Mo monomer on Cu(111) with a quarter of the first-layer atoms replaced by Zr | r2SCAN+rVV10 (remark: not checked against measurements; the added element's arrangement is assumed) | hopping diffusion barrier in the easiest direction 0.087 eV